Computed values

[r²SCAN+rVV10] monoclinic O8V2W [Cm]: largest acousto-optic figure of merit for longitudinal sound = 68.90 10⁻¹⁵ s³/kg, largest Brillouin figure n⁷p²/ρv = 1286.6 10⁻⁹ m² s/kg, change of the mean refractive index with pressure = 18.38 10⁻³ per GPa, largest stress-optic coefficient = 25.46 per TPa
[DFT-r2SCAN] chalcopyrite cadmium silicon arsenide: largest acousto-optic figure of merit for longitudinal sound = 88.74 10⁻¹⁵ s³/kg, largest Brillouin figure n⁷p²/ρv = 585.8 10⁻⁹ m² s/kg, change of the mean refractive index with pressure = -20.78 10⁻³ per GPa, largest stress-optic coefficient = 49.25 per TPa